Calculated properties

GdAs31Te16Se32 [Cm] was studied in HSE06, where its calculated energy gap equals 1.0 eV.